DFT results

| Compound | Case | Method | Remark | Result |
|---|---|---|---|---|
| H/Ge(100)-(2×1) with H-Ge-Ge-H dimers | etch step (*Ge)2(*GeH)GeBr + Br2(g) → (*Ge)2GeBr2 + *GeHBr (Br2 breaking the Ge-Ge dimer bond), cell area 1.28 nm² | RPBE//r2SCAN+rVV10 | not checked against measurements | adsorption energy before reaction (negative if bound) 0.03 eV; reaction energy (from the separated reactants to the product) -1.10 eV |
| (101)-oriented alpha-cristobalite SiO2 with a silanol number of 4.9 OH/nm2 (all single silanols) | reaction O-H* + Ta(NtBu)(NEtMe)3 → O-Ta(NtBu)(NEtMe)2* + HNEtMe (first ligand exchange), cell area 1.63 nm² | r2SCAN+rVV10 | not checked against measurements | adsorption energy before reaction (negative if bound) -1.20 eV; reaction energy (from the separated reactants to the separated products) -1.45 eV; reaction energy (from the separated reactants to the separated products, at the best site found) -1.67 eV; reaction energy (from the separated reactants to the adsorbed products, before desorption) -1.94 eV; desorption energy of the gaseous product 0.49 eV |